First-principles data

When orthorhombic HgCl2 [Pnma] is calculated with r²SCAN, the cohesive energy is 1.81 eV per atom. Measurements on it find a cohesive energy of 125.8 kcal/mol (298 K).

We ran r²SCAN on 1T-PtS2 and found that its cohesive energy is 4.29 eV per atom. In experiments on PtS2 (P-3m1), the cohesive energy is 4.25 eV per atom (heats of formation).